compound; method; result
Pm3̄m Ti₃InN(110) grown on P6₃/mmc MoS₂(0001); r2SCAN+rVV10; "shortest interatomic distance across the interface 2.32 Å; potential step due to the interface dipole -1.50 eV"
Fm3̄m Ir(111) grown on P3̄m1 BaMg₂Sb₂(101̄1), coincidence cell 2; r2SCAN+rVV10; "shortest interatomic distance across the interface 2.68 Å; potential step due to the interface dipole 2.58 eV"
Fm3̄m Pd(111) grown on P4̄2₁m BaSe₃(100); r2SCAN+rVV10; "shortest interatomic distance across the interface 2.34 Å; potential step due to the interface dipole -0.0739 eV"
Pm3̄n V₃Sn(100) grown on F4̄3m BP(100); r2SCAN+rVV10; shortest interatomic distance across the interface 1.99 Å
P-1 HfZrO4(001) [baddeleyite (001)] on P3221 SiO2(10-10); r2SCAN+rVV10; shortest interatomic distance across the interface 1.62 Å
P63/mmc Nb2AlC(0001) on Pnma YCuS2(100); r2SCAN+rVV10; "shortest interatomic distance across the interface 2.49 Å; potential step due to the interface dipole 0.612 eV"
P6₃/mmc AlTi₄N₃(0001) grown on F4̄3m InP(110); r2SCAN+rVV10; "shortest interatomic distance across the interface 2.36 Å; potential step due to the interface dipole 0.585 eV"
Fm3̄m Pt(111) grown on P6₃mc CdSe(112̄0), coincidence cell 4; r2SCAN+rVV10; "shortest interatomic distance across the interface 2.39 Å; potential step due to the interface dipole 1.28 eV"
Pm3̄m RuAl(110) grown on P4₂/mnm GeO₂(100); r2SCAN+rVV10; "shortest interatomic distance across the interface 1.76 Å; potential step due to the interface dipole -0.909 eV"
Pnnm Pd₂B(010) grown on Pnma BaSi₂O₅(100); r2SCAN+rVV10; "shortest interatomic distance across the interface 2.33 Å; potential step due to the interface dipole 2.54 eV"
Pnma Cr₃C(011) grown on Pna2₁ MgSiN₂(010), coincidence cell 3; r2SCAN+rVV10; "shortest interatomic distance across the interface 1.92 Å; potential step due to the interface dipole 1.20 eV"
Cmcm NiB(010) grown on Pm3̄m Ca₃SnO(100), coincidence cell 3; r2SCAN+rVV10; "shortest interatomic distance across the interface 2.09 Å; potential step due to the interface dipole 2.99 eV"
Fm-3m ErSb(100) on Fm-3m LiH(100); r2SCAN+rVV10; "shortest interatomic distance across the interface 2.38 Å; potential step due to the interface dipole 1.28 eV"
Fm3̄m Ag(100) grown on Pm3̄m RbMnF₃(100); r2SCAN+rVV10; "shortest interatomic distance across the interface 2.57 Å; potential step due to the interface dipole 0.464 eV"
Pm-3m PrMg(100) on Pm-3m SrTiO3(100); r2SCAN+rVV10; "shortest interatomic distance across the interface 2.57 Å; potential step due to the interface dipole -1.42 eV"
P63mc CdSe(0001)A on P-3m1 BaMg2P2(0001); r2SCAN+rVV10; shortest interatomic distance across the interface 2.56 Å
I-4 Ni3P(100) on I4/mcm Ba3TiS5(001); r2SCAN+rVV10; "shortest interatomic distance across the interface 2.18 Å; potential step due to the interface dipole 0.717 eV"
Fm3̄m Al(110) grown on I4̄2d AgInTe₂(110); r2SCAN+rVV10; "shortest interatomic distance across the interface 2.68 Å; potential step due to the interface dipole -0.537 eV"
Im3̄m Cr(111) grown on P6₃mc CdS(0001)B, coincidence cell 2; r2SCAN+rVV10; "shortest interatomic distance across the interface 2.27 Å; potential step due to the interface dipole -1.55 eV"
I4₁md NbP(103) grown on F4̄3m BeSe(110); r2SCAN+rVV10; "shortest interatomic distance across the interface 2.14 Å; potential step due to the interface dipole 0.263 eV"
P2₁/m HfTe₃(001) grown on F4̄3m SiC(100); r2SCAN+rVV10; shortest interatomic distance across the interface 2.03 Å
Fm-3m Ni(111) on Pmc21 AlInN2(010) [wurtzite (10-10)]; r2SCAN+rVV10; "shortest interatomic distance across the interface 1.96 Å; potential step due to the interface dipole 0.742 eV"
Pnma Ni₂Si(001) grown on R3̄m YOF(0001), coincidence cell 2; r2SCAN+rVV10; "shortest interatomic distance across the interface 2.13 Å; potential step due to the interface dipole 0.893 eV"
P4₂/mnm MoO₂(100) grown on Pn3̄m SiC₂N₄(111); r2SCAN+rVV10; "shortest interatomic distance across the interface 1.65 Å; potential step due to the interface dipole 0.822 eV"
Fm-3m Al(100) on R-3m ScAlCO(01-12); r2SCAN+rVV10; "shortest interatomic distance across the interface 1.91 Å; potential step due to the interface dipole 1.25 eV"
Fm-3m Al(100) on I4/mmm Na4OI2(001); r2SCAN+rVV10; "shortest interatomic distance across the interface 3.57 Å; potential step due to the interface dipole 0.456 eV"
Fm3̄m Al(110) grown on Fm3̄m Na₂S(110), coincidence cell 3; r2SCAN+rVV10; "shortest interatomic distance across the interface 2.40 Å; potential step due to the interface dipole 1.84 eV"
Fm3̄m Cu(111) grown on P6₃mc InN(101̄0); r2SCAN+rVV10; "shortest interatomic distance across the interface 1.98 Å; potential step due to the interface dipole 0.212 eV"
Fm3̄m Cu(111) grown on P3̄m1 Pr₂O₂Se(0001); r2SCAN+rVV10; "shortest interatomic distance across the interface 2.10 Å; potential step due to the interface dipole 1.64 eV"
Fm3̄m Au(111) grown on R3̄m RbLaO₂(0001); r2SCAN+rVV10; "shortest interatomic distance across the interface 3.46 Å; potential step due to the interface dipole 3.61 eV"
Pm3̄m PbTiO₃(100) grown on Fd3̄m Ge(100); r2SCAN+rVV10; "shortest interatomic distance across the interface 1.97 Å; potential step due to the interface dipole -0.904 eV"
P6/mmm YSi2(10-10) on R3m BaTiO3(11-20); r2SCAN+rVV10; "shortest interatomic distance across the interface 1.67 Å; potential step due to the interface dipole 1.06 eV"